DFT results

With r²SCAN with spin–orbit coupling, we obtain for holes in Ga₂Sr₃As₄ (C2/c) a Seebeck coefficient (1e+18 cm⁻³ doping, 600 K) of 467 μV K⁻¹, a Seebeck coefficient (1e+19 cm⁻³ doping, 600 K) of 274 μV K⁻¹, a Seebeck coefficient (1e+20 cm⁻³ doping, 600 K) of 116 μV K⁻¹ and a Seebeck coefficient (1e+21 cm⁻³ doping, 600 K) of 43 μV K⁻¹.
With HSE06 with spin–orbit coupling, we obtain for electrons in Cu2MgSiSe3S (Cm) a Seebeck coefficient (1e+18 cm⁻³ doping, 300 K) of -288 μV K⁻¹, a Seebeck coefficient (1e+19 cm⁻³ doping, 300 K) of -117 μV K⁻¹ and a Seebeck coefficient (1e+20 cm⁻³ doping, 300 K) of -31 μV K⁻¹.
With HSE06 with spin–orbit coupling, we obtain for chalcostibite-type copper antimony diselenide a 600 K intrinsic carrier concentration of 3.3e+15 cm^-3 and a 900 K intrinsic carrier concentration of 2.6e+17 cm^-3.
Calculations on the In 3d XPS peak of Ga₇InO₁₂ (P1̄) (reference: indium, in space group 139) with r²SCAN yield a binding energy EB (E_VBM = 0) of 442.48 eV, a XPS chemical shift of -1.42 eV, an initial-state term of the binding energy shift ΔEB of -3.27 eV and a final-state part of the XPS binding energy shift of 1.86 eV.
With r²SCAN+U, we obtain for VP2O7 (P21) a total magnetic moment per atom of 0.10 μB per atom.
Calculations on Bi₂PbPo₂S₂ (R3̄m) (temp. 300 K) with r²SCAN+rVV10 yield an ω at 50% κph accumulation (100 nm grains) of 30 1/cm and an ω at 90% κph accumulation (100 nm grains) of 97 1/cm.
With r²SCAN+U, we obtain for Ca2TaVO6 (P21/c) a dNN(Ta–O) of 1.97 Å, a dNN(V–O) of 1.99 Å and a dNN(Ca–O) of 2.35 Å.
With r²SCAN, we obtain for Hf₂BaO₅ (C2/m) an average self-force constant of Ba of 91 N/m, an average self-force constant of Hf of 411 N/m and an average self-force constant of O of 196 N/m.
With r²SCAN+rVV10, we obtain for antimony sulfide bromide (Pnma) a dNN(Sb–S) of 2.49 Å and a dNN(Sb–Br) of 2.93 Å.
With r²SCAN, we obtain for magnesium germanium diphosphide (P4̄m2) a mean optical dielectric constant of 8.89.
Calculations on BeHg₂Te₃ (Cmc2₁) with r²SCAN+rVV10 and r²SCAN (remark: signs depend on the cell's orientation) yield a piezo constant e15 of -0.13 C m⁻², a piezo constant e24 of -0.14 C m⁻², a piezo constant e31 of -0.05 C m⁻², a piezo constant e32 of -0.10 C m⁻² and a piezo constant e33 of 0.02 C m⁻².
With HSE06 with spin–orbit coupling, we obtain for AuCoS₂ (P6₃/mmc) an intrinsic Seebeck coefficient at 600 K of -137 μV K⁻¹ and an intrinsic Seebeck coefficient at 900 K of -127 μV K⁻¹.
Calculations on electrons in Cd2Si2AsP3 (C2) with r²SCAN with spin–orbit coupling yield a Seebeck coefficient (1e+18 cm⁻³ doping, 600 K) of -488 μV K⁻¹, a Seebeck coefficient (1e+19 cm⁻³ doping, 600 K) of -297 μV K⁻¹, a Seebeck coefficient (1e+20 cm⁻³ doping, 600 K) of -152 μV K⁻¹ and a Seebeck coefficient (1e+21 cm⁻³ doping, 600 K) of -68 μV K⁻¹.
Calculations on CaCuIn2 (Cmcm) with r²SCAN yield an energy of the highest-frequency phonon mode of 24 meV.
With r²SCAN+U, we obtain for Sr3MnTiO7 (I4mm) a root-mean-square displacement of Sr along one axis at 0 K of 0.038 Å, a root-mean-square displacement of Mn along one axis at 0 K of 0.035 Å, a root-mean-square displacement of Ti along one axis at 0 K of 0.037 Å and a root-mean-square displacement of O along one axis at 0 K of 0.058 Å.
With r²SCAN, we obtain for Sr₃Ge₂O₇ (I4/mmm) (temp. 300 K) an intragranular κ_lat along the a axis (grain size 100 nm) of 6.5 W/m-K, a κL along b in a single 100 nm grain of 6.5 W/m-K and a lattice thermal conductivity along the c axis within a single 100 nm grain of 2.9 W/m-K.